## a-GaZnO (Ga:Zn = 2:1), Ga atom (bonded to 4 O at 1.80 to 1.93 Å), pristine structure from quench run 7
r²SCAN results
remark: such values missed their lab check; a learned potential made the glass
⁷¹Ga QCC (C_Q): -17.4 MHz
η (EFG): 0.54

## a-InGaO (In:Ga = 1:2), Ga atom (bonded to 4 O at 1.80 to 1.90 Å) (the 4th highest in coupling of 5 such), pristine structure from quench run 6
r²SCAN results
remark: such values missed their lab check; a learned potential made the glass
⁷¹Ga QCC (C_Q): -15.7 MHz
η (EFG): 0.78